Calculations on a (001) film of Zr3NbBi (about 11 Å thick (on the ordered crystal's own axes), with Sb for the outermost Bi) with WC yield a density of states within about 0.2 eV of the Fermi energy of 1.302 states/eV per atom.
Calculations on the (11-20) surface of TaCoNiSi3 (space group R3m) (5.8 Å film) with DFT (PBEsol) yield a density of states within about 0.2 eV of the Fermi energy of 0.449 states/eV per atom.
Calculations on trigonal Pd7 Rh2 (space group P-31m, No. 162) with hybrid DFT (HSE06) yield a density of states within about 0.2 eV of the Fermi energy of 1.250 states/eV per atom.
With vdW-DF2, we obtain for the monoclinic Co3 Pt4 W2 (100) surface (space group C2/m, No. 12) (t_film = 12.1 Å) a density of states within about 0.2 eV of the Fermi energy of 0.932 states/eV per atom, a spin polarisation of the electronic states near the Fermi level of -19.88 % and a maximum local spin moment of 1.508 μB.
Calculations on the trigonal Ni1 Pt2 Ru3 (11-20) surface (space group P3m1, No. 156) (t_film = 6.8 Å) with DFT (PBEsol) yield a density of states within about 0.2 eV of the Fermi energy of 1.503 states/eV per atom.
Calculations on Fe2NiTe2 (space group Ibam) with rVV10 yield a density of states within about 0.2 eV of the Fermi energy of 0.859 states/eV per atom, a spin polarisation of the electronic states near the Fermi level of -37.50 % and a maximum local spin moment of 2.372 μB.
Calculations on the hexagonal Ge1 Pt2 Sr1 (11-20) surface (space group P63/mmc, No. 194) (t_film = 10.8 Å) with r²SCAN+D3(BJ)-ATM (remark: doubtful) yield a density of states within about 0.2 eV of the Fermi energy of 0.379 states/eV per atom.
With hybrid DFT (HSE06), we obtain for the rhombohedral Cu2 Ni1 Sr1 (10-10) surface (space group R-3m, No. 166) (t_film = 4.7 Å) a density of states within about 0.2 eV of the Fermi energy of 0.314 states/eV per atom.
Calculations on the tetragonal Ag4 Au5 Ge1 (110) surface (space group P4/mmm, No. 123) (t_film = 8.2 Å) with DFT (PBEsol) yield a density of states within about 0.2 eV of the Fermi energy of 0.348 states/eV per atom.
Calculations on trigonal La2 Pd6 Zn1 (space group P-3m1, No. 164) with hybrid DFT (HSE06) yield a density of states within about 0.2 eV of the Fermi energy of 0.216 states/eV per atom.
With r²SCAN+D3(BJ), we obtain for the monoclinic Ag3 Au1 (010) surface (space group C2/m, No. 12) (t_film = 7.2 Å) a density of states within about 0.2 eV of the Fermi energy of 0.255 states/eV per atom.
Calculations on the (100) surface of CaYZn4 (space group Immm) (4.4 Å film) with DFT (PBEsol) yield a density of states within about 0.2 eV of the Fermi energy of 0.901 states/eV per atom.
With DFT (LDA), we obtain for the (10-10) surface of Ag5Cu4 (space group P31m) (12.4 Å film) a density of states within about 0.2 eV of the Fermi energy of 0.288 states/eV per atom.
With hybrid DFT (HSE06), we obtain for the monoclinic Al2 Mg2 Zn3 (010) surface (space group C2/m, No. 12) (t_film = 10.2 Å) a density of states within about 0.2 eV of the Fermi energy of 0.375 states/eV per atom.
Calculations on hexagonal Ga2 Hf6 Pd1 (space group P-62m, No. 189) with mBEEF yield a density of states within about 0.2 eV of the Fermi energy of 0.926 states/eV per atom.
With vdW-DF, we obtain for a slab cut parallel to the (001) plane of Nb2 W1 (roughly 10 angstroms thick) a density of states within about 0.2 eV of the Fermi energy of 1.325 states/eV per atom.
With DFT (r2SCAN), we obtain for the (100) surface of Co2Pt (space group C2/m) (7.7 Å film) a density of states within about 0.2 eV of the Fermi energy of 0.783 states/eV per atom, a spin polarisation of the electronic states near the Fermi level of -70.49 % and a maximum local spin moment of 2.190 μB.
Calculations on In4Sn5 (space group C2/m) with DFT (PBEsol) yield a density of states within about 0.2 eV of the Fermi energy of 0.478 states/eV per atom.
Calculations on the monoclinic Hf1 Ni1 Si2 Ta1 (010) surface (space group C2/m, No. 12) (t_film = 5.7 Å) with hybrid DFT (HSE06) yield a density of states within about 0.2 eV of the Fermi energy of 0.608 states/eV per atom.
Calculations on the tetragonal Ag1 Al5 Ni4 (110) surface (space group P4/mmm, No. 123) (t_film = 4.1 Å) with DFT (LDA) (remark: doubtful) yield a density of states within about 0.2 eV of the Fermi energy of 0.562 states/eV per atom.
With DFT (LDA), we obtain for the monoclinic Co1 Ga1 Zr2 (010) surface (space group P21/m, No. 11) (t_film = 3.7 Å) a density of states within about 0.2 eV of the Fermi energy of 1.020 states/eV per atom.
With LDA (VWN), we obtain for tetragonal Pt1 Rh2 (space group I4/mmm, No. 139) a density of states within about 0.2 eV of the Fermi energy of 1.565 states/eV per atom and an average Fermi velocity of 4.290 10⁵ m/s.
Calculations on the (110) surface of Zr2AuB2 (space group Cmmm) (12.2 Å film) with optB88-vdW yield a density of states within about 0.2 eV of the Fermi energy of 0.501 states/eV per atom.
With v2-sregTM, we obtain for orthorhombic Nb1 Rh5 (space group Cmmm, No. 65) a density of states within about 0.2 eV of the Fermi energy of 0.784 states/eV per atom.
Calculations on the tetragonal Co1 Ti2 (100) surface (space group I4/mcm, No. 140) (t_film = 8.7 Å) with DFT (PBEsol) yield a density of states within about 0.2 eV of the Fermi energy of 1.307 states/eV per atom.
With hybrid DFT (HSE06), we obtain for YbAl3 (space group Pm-3m) a density of states within about 0.2 eV of the Fermi energy of 0.254 states/eV per atom and an average Fermi velocity of 9.994 10⁵ m/s.
Calculations on the (100) surface of Hf2IrSi2 (space group P4/mbm) (12.4 Å film) with rev-vdW-DF2 yield a density of states within about 0.2 eV of the Fermi energy of 0.344 states/eV per atom.
Calculations on a slab cut parallel to the (100) plane of dinickel silicide (~8 Å thick, outermost Ni replaced by Pd) with DFT (r2SCAN) yield a density of states within about 0.2 eV of the Fermi energy of 0.348 states/eV per atom.
Calculations on a freestanding sheet of tetragonal Br2 Ca3 Cu2 O4 (space group I4/mmm, No. 139) (layer count 1) with rVV10 yield a density of states within about 0.2 eV of the Fermi energy of 0.149 states/eV per atom.
With hybrid DFT (HSE06), we obtain for the hexagonal Rh2 Sn1 Y1 (10-10) surface (space group P63/mmc, No. 194) (t_film = 3.8 Å) a density of states within about 0.2 eV of the Fermi energy of 0.598 states/eV per atom.
With hybrid DFT (HSE06), we obtain for the hexagonal Ag1 C2 Nb4 Sn1 (11-20) surface (space group P-6m2, No. 187) (t_film = 7.9 Å) a density of states within about 0.2 eV of the Fermi energy of 0.401 states/eV per atom.
Calculations on the (110) surface of Ca4Ga2N (space group I41/amd) (8.4 Å film) with hybrid DFT (HSE06) yield a density of states within about 0.2 eV of the Fermi energy of 0.272 states/eV per atom.